First-principles data

hexagonal B4CScTi2 [P6_3/mmc, No. 194]; r²SCAN; minimum over directions of the r2SCAN phonon-limited resistivity ρ at room temperature: 10.17 μΩ-cm
orthorhombic BS3Y4 [Cmmm, No. 65], (021) slab; GGA-PBEsol; E_surf: 0.8 J/m2
trigonal As2F7HfPr3 [P-3m1, No. 164]; r²SCAN (remark: 4f moments left out); magnetic moment: 0.0 μB/atom
cubic C33Si31 [P-43m, No. 215]; r²SCAN; bulk modulus K: 230 GPa